Formula	System	Theory	Remark	Result
YAG (yttrium aluminum garnet)	iron interstitial defect	r²SCAN with HSE06 band edges	a lower state may be missing; an unsure finite-size correction; such peaks were too low in GaN	emission peak energy for radiative electron capture in charge state +3 2.98 eV
CH3CHCHC(CH3)O adsorbed on the (100) facet of NiAl with Al as the terminating layer	-	RPBE//rev-vdW-DF2	the same calculation in rev-vdW-DF2 missed its lab check on binding energies	harmonic Gibbs free energy of adsorption at 10 Pa and 200 °C -0.63 eV; harmonic Gibbs free energy of adsorption at 10 Pa and 300 °C -0.33 eV; harmonic Gibbs free energy of adsorption at 10 Pa and 400 °C -0.03 eV